First-principles data

Crystal; Symmetry; Case; Functional; Remark; Surface energy σ [J m⁻²]
half-Heusler NiHfSi(110) surface; -; d_slab = 6.1 Å; RPBE; doubtful: it includes the strain energy of another functional's geometry; 2.1
NaKGe₇(112̄0) surface; P3m1; d_slab = 9.4 Å; r2SCAN meta-GGA; doubtful: it includes the strain energy of another functional's geometry; 0.3
YAlO3; R-3c; (11-20) surface, 10.5 Å film; PET-OMat-S (machine-learned potential); -; 1.2
AuLiO(100) surface; I4/mmm; d_slab = 13.8 Å; PET-OMat-S (machine-learned potential); -; 1.6
Li; Fm-3m; (110) surface, 9.2 Å film; DFT (PBEsol); -; 0.6
YPbPS; P4/mmm; (110) surface, 8.6 Å film; DFT (PBEsol); -; 0.6
CaGaAl2As; P3m1; (11-20) surface, 6.3 Å film; DFT-LDA; doubtful: it includes the strain energy of another functional's geometry; 0.9
AlGaO₃(0001) surface; R3̄; d_slab = 8.8 Å; PET-OMat-S (machine-learned potential); -; 0.9
BiSn(001) surface; Cmce; d_slab = 13.0 Å; DFT (PBEsol); -; 0.4
FeB(001) surface; Cmcm; d_slab = 7.4 Å; DFT (PBE); doubtful: it includes the strain energy of another functional's geometry; 3.0
Ni₂CoTiSi₂(010) surface; Pmc2₁; d_slab = 20.5 Å; DFT-LDA; -; 2.6
SnGeO4; P-421m; (100) surface, 7.0 Å film; DFT-LDA; doubtful: it includes the strain energy of another functional's geometry; 1.3
Ni₄Pt(100) surface; C2/m; d_slab = 7.2 Å; EAM (force field); -; 2.3
tetragonal WSi₂(101) surface; -; d_slab = 6.0 Å; DFT (PBE); -; 2.2
InCa₂N(001) surface; Cmcm; d_slab = 7.5 Å; DFT (PBE); -; 0.6
ordered GaP₀.₂As₀.₄Sb₀.₄(112̄0) surface; R3m; d_slab = 4.1 Å; LAK; doubtful: it includes the strain energy of another functional's geometry; 0.4